| crystal | space group | case | method | remark | result |
|---|---|---|---|---|---|
| SiS2 | P21/c | In substituting for Si, 12.5% In | r²SCAN | - | total spin magnetic moment of the cell 1 Bohr magnetons; highest spin moment of any atom 0.257 Bohr magnetons |
| chalcopyrite silver gallium disulfide | I4̄2d, #122 | Te_Ga center, substitution level 1/8 | PBEsol | doubtful | total spin magnetic moment of the cell 0.333 Bohr magnetons; highest spin moment of any atom 0.074 Bohr magnetons |
| magnesium methanide | Fm3̄m, #225 | Y_Mg center, substitution level 1/32 | r2SCAN+D3(BJ) | doubtful: the moment doesn't fit the electron count, so bands are partly filled on this k-mesh | total spin magnetic moment of the cell 0.778 Bohr magnetons; highest spin moment of any atom 0.025 Bohr magnetons |
| Fe₆CoNi₃ | P4mm, #99 | Ag_Fe center (site 1 of 6), with 16.7% silver | rev-vdW-DF2 | - | total spin magnetic moment of the cell 16.77 Bohr magnetons; highest spin moment of any atom 2.717 Bohr magnetons |
| zinc-blende aluminum monophosphide | - | Pd_Al center, substitution level 1/27 | optB88-vdW | doubtful: the moment doesn't fit the electron count, so bands are partly filled on this k-mesh | total spin magnetic moment of the cell 1.243 Bohr magnetons; highest spin moment of any atom 0.321 Bohr magnetons |
| hexagonal chromium disilicide | - | Br_Si center, substitution level 1/18 | r2SCAN+rVV10 | doubtful: the moment doesn't fit the electron count, so bands are partly filled on this k-mesh | total spin magnetic moment of the cell 1.148 Bohr magnetons; highest spin moment of any atom 0.711 Bohr magnetons |
| CdAl4As4S | R3m | Zn substituting for Al (site 3 of 4), 1 in 16 | LDA | doubtful: the moment doesn't fit the electron count, so bands are partly filled on this k-mesh | total spin magnetic moment of the cell 0.555 Bohr magnetons; highest spin moment of any atom 0.106 Bohr magnetons |
| Pd2P2O7 | C2/c | Ga substituting for Pd (site 2 of 2), 1 in 8 | r²SCAN | - | total spin magnetic moment of the cell 1 Bohr magnetons; highest spin moment of any atom 0.728 Bohr magnetons |
| MnPdO₄ | P2₁/c, #14 | Mn_Pd (q = 0) center, cell size N_atoms = 36 | PBEsol | doubtful: it relaxed to a cell whose proportions differ from the given one's by over 8% | total spin magnetic moment of the cell 2.979 Bohr magnetons; highest spin moment of any atom 2.345 Bohr magnetons |
| SrReO₃ | C2/m, #12 | vanadium-on-rhenium substitution, substitution level 1/6 | rev-vdW-DF2+U | - | total spin magnetic moment of the cell 2 Bohr magnetons; highest spin moment of any atom 0.819 Bohr magnetons |
| Mg₃Cd₃S₄Te₂ | P3m1, #156 | V_Cd (q = 0) center (next to 1 S and 3 Te), cell size N_atoms = 48 | r²SCAN | doubtful | total spin magnetic moment of the cell 0.215 Bohr magnetons; highest spin moment of any atom 0.037 Bohr magnetons |
| Ga₄N₃P | I4̄2m, #121 | V_N (q = 0) center (site 2 of 2), cell size N_atoms = 32 | PBEsol | doubtful: the moment doesn't fit the electron count, so bands are partly filled on this k-mesh | total spin magnetic moment of the cell 0.554 Bohr magnetons; highest spin moment of any atom 0.041 Bohr magnetons |
| UAsSb | P4/nmm, #129 | V_U (q = 0) center, cell size N_atoms = 24 | PBEsol+SOC | doubtful | total spin magnetic moment of the cell 2.881 Bohr magnetons |
| MgHg₂Zn₂Se₅ | I4̄m2, #119 | Cu_Zn center, substitution level 1/10 | vdW-DF | doubtful: the moment doesn't fit the electron count, so bands are partly filled on this k-mesh | total spin magnetic moment of the cell 0.766 Bohr magnetons; highest spin moment of any atom 0.210 Bohr magnetons |
| CuFeBr2I2 | C2 | neutral He interstitial, 30-atom cell | PBEsol | not the ground state | total spin magnetic moment of the cell 24.99 Bohr magnetons; highest spin moment of any atom 3.513 Bohr magnetons |
| iodine(I) chloride | Cm, #8 | V_I (q = 0) center (next to 1 Cl and 1 I), cell size N_atoms = 32 | r2SCAN+D4 | - | total spin magnetic moment of the cell 0.968 Bohr magnetons; highest spin moment of any atom 0.136 Bohr magnetons |
| Al₃N₂P | Cm, #8 | V_N (q = 0) center (site 1 of 4), cell size N_atoms = 36 | LDA | doubtful | total spin magnetic moment of the cell 0.101 Bohr magnetons; highest spin moment of any atom 0.005 Bohr magnetons |
| wurtzite magnesium selenide | - | P_Se center, substitution level 1/24 | r²SCAN | - | total spin magnetic moment of the cell 1 Bohr magnetons; highest spin moment of any atom 0.461 Bohr magnetons |
| cobalt pyroborate | P1̄, #2 | Al_Co center (site 2 of 2), substitution level 1/8 | WC | - | total spin magnetic moment of the cell 20 Bohr magnetons; highest spin moment of any atom 2.580 Bohr magnetons |
| CuBO2 | I-42d | Pb substituting for B, 1 in 10 | PBEsol+U | - | total spin magnetic moment of the cell 1 Bohr magnetons; highest spin moment of any atom 0.372 Bohr magnetons |
| rock-salt SnSe | Fm-3m | Mo substituting for Sn, 1 in 16 | r²SCAN | doubtful: the moment doesn't fit the electron count, so bands are partly filled on this k-mesh | total spin magnetic moment of the cell 3.751 Bohr magnetons; highest spin moment of any atom 2.768 Bohr magnetons |
| ZnVF₅ | C2/c, #15 | Znᵢ (q = 0) center, cell size N_atoms = 28 | r²SCAN | - | total spin magnetic moment of the cell 10 Bohr magnetons; highest spin moment of any atom 2.089 Bohr magnetons |
| CdZn₃S₂Te₂ | Cm, #8 | Ga_Zn center (site 6 of 6), substitution level 1/12 | HSE06 | doubtful | total spin magnetic moment of the cell 0.500 Bohr magnetons; highest spin moment of any atom 0.160 Bohr magnetons |
| MnPd₇ | Fm3̄m, #225 | V_Mn (q = 0) center, cell size N_atoms = 32 | PBEsol | not the ground state; doubtful | total spin magnetic moment of the cell 18.13 Bohr magnetons |
| KBa₂BiO | P4/mmm, #123 | V_Bi (q = 0) center, cell size N_atoms = 40 | TASK | doubtful: the moment doesn't fit the electron count, so bands are partly filled on this k-mesh | total spin magnetic moment of the cell 0.743 Bohr magnetons; highest spin moment of any atom 0.018 Bohr magnetons |
| sodium tetrabromogallate | Pnma, #62 | Se_Br center (site 1 of 3), substitution level 1/16 | r²SCAN | - | total spin magnetic moment of the cell 1 Bohr magnetons; highest spin moment of any atom 0.544 Bohr magnetons |
| Ba4Ta2O9 | P63/m | Hf substituting for Ba (site 2 of 3), 1 in 8 | r²SCAN | doubtful: the moment doesn't fit the electron count, so bands are partly filled on this k-mesh | total spin magnetic moment of the cell 0.500 Bohr magnetons; highest spin moment of any atom 0.112 Bohr magnetons |
| zinc-blende boron monophosphide | - | Pt_B center, substitution level 1/27 | MGGAC | doubtful | total spin magnetic moment of the cell 0.175 Bohr magnetons; highest spin moment of any atom 0.054 Bohr magnetons |
| r-BN | R3m | neutral H interstitial, 50-atom cell | r2SCAN+rVV10 | - | total spin magnetic moment of the cell 1 Bohr magnetons; highest spin moment of any atom 0.049 Bohr magnetons |
| B-divanadium pentoxide | C2/c, #15 | Pt_V center, with 25% platinum | PBEsol | doubtful | total spin magnetic moment of the cell 0.250 Bohr magnetons; highest spin moment of any atom 0.061 Bohr magnetons |
| CaB₂S₄ | Cc, #9 | V_B (q = 0) center (3-fold site), cell size N_atoms = 42 | r2SCAN+D4 | - | total spin magnetic moment of the cell 1 Bohr magnetons |
| LiMnPO4 | Cmcm | Al substituting for Mn, 1 in 4 | r²SCAN | not the ground state | total spin magnetic moment of the cell 14 Bohr magnetons; highest spin moment of any atom 4.335 Bohr magnetons |